Simulation summary

cubic cobalt disilicide (CoSi₂) [Fm3̄m], interstitial phosphorus, most stable site, P takes a site of Co and pushes that atom out, P next to 1 Co and 8 Si, host Co displaced off the lattice sites, P taken from P2 gas
functional: DFT-r2SCAN
remark: not checked against measurements
solution energy (without zero-point energy): 0.22 eV
solution energy (with zero-point energy): 0.25 eV

an extra Ni atom in amorphous Y2Si2O7, charge +1, Fermi level at mid-gap, mean over cells' lowest sites
functional: DFT-r2SCAN
remark: not checked against measurements; a learned potential made the glass
solution energy (against bulk Ni): 1.42 eV
solution energy (against a free Ni atom): -3.17 eV

tetragonal dititanium nitride (Ti₂N) [P4₂/mnm], one S atom captured by the Ti monovacancy, S next to 5 Ti and 4 N, including the vacancy's formation, S taken from H2S with release of H2, removed Ti referred to the pure element
functional: DFT-r2SCAN
remark: not checked against measurements
solution energy (without zero-point energy): 2.52 eV
solution energy (with zero-point energy): 2.44 eV

GeSe₂ in non-crystalline form, one Cl2 molecule, at one cell's lowest site, centred 3.14 Å from the nearest atom of the undisturbed glass, closest contact Cl to Se 2.93 Å
functional: PBE0-D3(BJ) on r²SCAN+rVV10 geometries
remark: not checked against measurements; a learned potential made the glass; for the intact gas, which may also react with the glass
solution energy (from the free gas, negative if bound): -0.56 eV

amorphous SiOCN with 11% H and one added Zn atom, charge +1, Fermi level at mid-gap, mean over cells' lowest sites
functional: DFT-r2SCAN
remark: not checked against measurements; the glass is a bond-switching model
solution energy (against bulk Zn): 2.25 eV
solution energy (against a free Zn atom): 0.78 eV

cubic cobalt monosilicide (CoSi) [P2₁3], one He atom captured by the Co monovacancy, He next to 7 Si and 6 Co, including the vacancy's formation, He taken from He gas, removed Co referred to the pure element
functional: PBEsol on rescaled r²SCAN geometries
remark: not checked against measurements
solution energy (without zero-point energy): 3.61 eV
solution energy (with zero-point energy from r2SCAN): 3.74 eV

orthorhombic titanium disilicide (TiSi₂) [Cmcm], interstitial ruthenium
functional: optB86b-vdW on r²SCAN geometries
remark: not checked against measurements
solution energy (against bulk Ru): 1.00 eV

orthorhombic dinickel silicide (Ni₂Si) [Pnma], substitutional iridium impurity at the silicon site
functional: optB86b-vdW on r²SCAN geometries
remark: not checked against measurements
solution energy (against bulk Ir and bulk Si): 2.52 eV

tetragonal Ru₂Al₃ [I4/mmm], substitutional silver impurity at the ruthenium site, rich limits set by the pure elements or spontaneous vacancies, ignoring other compounds
functional: RPBE on r²SCAN geometries
remark: not checked against measurements
solution energy (Ru-rich, Ag from bulk Ag): 1.49 eV
solution energy (Al-rich, Ag from bulk Ag): -0.19 eV

trigonal ditungsten carbide (W₂C) [P3̄1m], interstitial lithium
functional: RPBE on r²SCAN geometries
remark: not checked against measurements
solution energy (against bulk Li): 2.79 eV

interstitial Co in amorphous ZrSiO₄, charge +1, Fermi level at mid-gap, mean over cells' lowest sites
functional: DD-PBE0 on r²SCAN geometries
remark: not checked against measurements; a learned potential made the glass
solution energy (against a free Co atom): -3.32 eV

interstitial Ni in amorphous Hf₂Si₂O₅N₂, charge +3, Fermi level at mid-gap, mean over cells' lowest sites
functional: PBEsol on r²SCAN geometries
remark: not checked against measurements; a learned potential made the glass; charge or spin leaves the guest in some cells
solution energy (against bulk Ni): 3.86 eV
solution energy (against a free Ni atom): -1.60 eV

hexagonal tantalum nitride (TaN) [P6̄2m], substitutional vanadium impurity at the tantalum site, the lowest of the inequivalent sites, rich limits set by the pure elements or spontaneous vacancies, ignoring other compounds
functional: RPBE on r²SCAN geometries
remark: not checked against measurements; may not be converged with the cell's size
solution energy (Ta-rich, V from bulk V): 0.34 eV
solution energy (N-rich, V from bulk V): -1.62 eV

As₂Se₃ in non-crystalline form, one He atom, at one cell's lowest site, centred 2.98 Å from the nearest atom of the undisturbed glass, closest contact He to Se 3.08 Å
functional: rev-vdW-DF2 on r²SCAN+rVV10 geometries
remark: not checked against measurements; a learned potential made the glass
solution energy (from the free gas, negative if bound): 0.02 eV

RuTi [Pm-3m], Be on Ti's site
functional: DFT-r2SCAN
remark: not checked against measurements; may not be converged with the cell's size
solution energy (against bulk Be and bulk Ti): 1.06 eV

an extra Ti atom in fluorosilicate glass (SiOF) with 7% F, charge +1, Fermi level at mid-gap, mean over cells' lowest sites
functional: DFT-r2SCAN
remark: not checked against measurements; the glass is a bond-switching model
solution energy (against bulk Ti): 1.21 eV
solution energy (against a free Ti atom): -3.43 eV

amorphous SiOCN with 11% H and one added Ir atom, charge 0, mean over cells' lowest sites
functional: DFT-r2SCAN
remark: not checked against measurements; the glass is a bond-switching model
solution energy (against bulk Ir): 2.64 eV
solution energy (against a free Ir atom): -4.47 eV

Ni3Si [Pm-3m], interstitial Re
functional: DFT-r2SCAN
remark: not checked against measurements; it pushes an atom of Ni off its site
solution energy (against bulk Re): 5.12 eV

cubic iridium (Ir) [Fm3̄m], substitutional osmium dopant
functional: optB86b-vdW on r²SCAN geometries
remark: not checked against measurements
solution energy (against bulk Os): -0.01 eV

tetragonal Nb₄N₃ [I4/mmm], interstitial hydrogen, most stable site, H next to 6 Nb, H taken from H2 gas
functional: PBEsol on rescaled r²SCAN geometries
remark: not checked against measurements
solution energy (without zero-point energy): -0.89 eV
solution energy (with zero-point energy from r2SCAN): -0.87 eV

hexagonal palladium silicide (Pd₂Si) [P6̄2m], one B atom captured by the Si monovacancy, the lowest of the inequivalent Si sites, B next to 9 Pd, including the vacancy's formation, B taken from α-rhombohedral B, removed Si referred to the pure element
functional: DFT-r2SCAN
remark: not checked against measurements
solution energy (without zero-point energy): 1.78 eV

hexagonal vanadium nitride (VN) [P6̄m2], interstitial tantalum
functional: PBEsol on r²SCAN geometries
remark: not checked against measurements; it pushes an atom of V off its site
solution energy (against bulk Ta): 9.83 eV

cubic Mo₃Al [Pm3̄n], substitutional copper impurity at the aluminum site
functional: DFT-r2SCAN
remark: not checked against measurements
solution energy (against bulk Cu and bulk Al): 1.47 eV

organosilicate glass (SiCOH) with CH3/Si = 1 (Si₂₂C₂₂O₃₃H₆₆ model), one Cl2 molecule, at one cell's lowest site, centred 2.24 Å from the nearest atom of the undisturbed glass, closest contact Cl to O 2.68 Å
functional: PBE0-D3(BJ) on r²SCAN+rVV10 geometries
remark: not checked against measurements; the glass is a bond-switching model; for the intact gas, which may also react with the glass
solution energy (from the free gas, negative if bound): -0.28 eV

Ti2AlN [P63/mmc], K on Al's site
functional: PBEsol on r²SCAN geometries
remark: not checked against measurements
solution energy (against bulk K and bulk Al): 5.24 eV

cubic nickel monoaluminide (NiAl) [Pm3̄m], substitutional chromium impurity at the nickel site, rich limits set by the pure elements or spontaneous vacancies, ignoring other compounds
functional: DFT-r2SCAN
remark: not checked against measurements
solution energy (Ni-rich, Cr from bulk Cr): 1.56 eV
solution energy (Al-rich, Cr from bulk Cr): 0.50 eV

PtAl2 [Fm-3m], Si on Pt's site
functional: DFT-r2SCAN
remark: not checked against measurements
solution energy (against bulk Si and bulk Pt): 2.13 eV

trigonal Ni₂Al₃ [P3̄m1], substitutional vanadium impurity at the nickel site
functional: RPBE on r²SCAN geometries
remark: not checked against measurements
solution energy (against bulk V and bulk Ni): 2.66 eV

cubic gold (Au) [Fm3̄m], substitutional cadmium dopant
functional: optB86b-vdW on r²SCAN geometries
remark: not checked against measurements
solution energy (against bulk Cd): -0.55 eV

interstitial Ta in amorphous Si₂N₂O, charge +3, Fermi level at mid-gap, mean over cells' lowest sites
functional: HSE06 on r²SCAN geometries
remark: not checked against measurements; a learned potential made the glass; the guest binds to a flaw of the glass in some cells
solution energy (against a free Ta atom): -3.19 eV

cubic trimolybdenum silicide (Mo₃Si) [Pm3̄n], substitutional indium impurity at the silicon site
functional: RPBE on r²SCAN geometries
remark: not checked against measurements
solution energy (against bulk In and bulk Si): 2.26 eV

Al₂SiO₅ in non-crystalline form, one Kr atom, at one cell's lowest site, centred 2.55 Å from the nearest atom of the undisturbed glass, closest contact Kr to O 2.78 Å
functional: r²SCAN on r²SCAN+rVV10 geometries
remark: not checked against measurements; a learned potential made the glass
solution energy (from the free gas, negative if bound): 0.71 eV